Cr3Si (trichromium silicide) (Pm-3n), random substitution of chromium by silicon, 6.2 per 100 lattice sites, i.e. 8% of the Cr sublattice, ferromagnetic initialization | LDA on PBEsol geometries | mean size of an atom's magnetic moment 0.00 μB | largest size of an atom's magnetic moment 0.00 μB
TiAl2 (Cmmm), disorder due to antisite defects, Bragg–Williams order parameter -0.01, with 1 for perfect order and 0 for complete disorder, initialized ferromagnetically | r2SCAN on PBEsol geometries (remark: this functional tends to overestimate metals' moments; relaxed without spin) | mean size of an atom's magnetic moment 0.05 μB | largest size of an atom's magnetic moment 0.71 μB
Ni3Al (trinickel aluminide) (Pm-3m), random substitution of nickel by aluminum, 5.8 per 100 lattice sites, i.e. 8% of the Ni sublattice, ferromagnetic initialization | DFT (PBEsol) (remark: any ferromagnetism of this host is weak, and may not be real) | mean size of an atom's magnetic moment 0.01 μB | largest size of an atom's magnetic moment 0.09 μB
Co (P63/mmc), randomly placed interstitial B atoms, 3.1 per 100 lattice sites, begun with parallel moments | r2SCAN on PBEsol geometries (remark: this functional tends to overestimate metals' moments) | mean size of an atom's magnetic moment 1.70 μB | largest size of an atom's magnetic moment 1.85 μB
CoAl (Pm-3m), randomly placed interstitial C atoms, 2.8 per 100 lattice sites, begun with parallel moments | r2SCAN on PBEsol geometries (remark: some moments ended antiparallel, which may not be the lowest order; this functional tends to overestimate metals' moments) | mean size of an atom's magnetic moment 0.22 μB | largest size of an atom's magnetic moment 1.11 μB
CoSi (cobalt monosilicide) (P213), random substitution of silicon by boron, 3.1 per 100 lattice sites, i.e. 6% of the Si sublattice, ferromagnetic initialization | DFT (PBEsol) | mean size of an atom's magnetic moment 0.00 μB | largest size of an atom's magnetic moment 0.24 μB
VSi2 (vanadium disilicide) (P6222), vacancies created by randomly removing Si atoms, 12.2 per 100 lattice sites, i.e. 18% of the Si sublattice, ferromagnetic initialization | DFT (PBEsol) (remark: the lattice partly rebuilt itself on relaxing; a cell changed shape, which a film might not allow) | mean size of an atom's magnetic moment 0.00 μB | largest size of an atom's magnetic moment 0.22 μB
NiAl (nickel monoaluminide) (Pm-3m), random substitution of aluminum by tantalum, 2.8 per 100 lattice sites, i.e. 6% of the Al sublattice, ferromagnetic initialization | DFT (PBEsol) | mean size of an atom's magnetic moment 0.00 μB | largest size of an atom's magnetic moment 0.00 μB